Calculated properties

Y3Ag2Ir (P-3m1) by PET-OMAD-S (machine-learned potential) -> ΔEf -0.52 eV/atom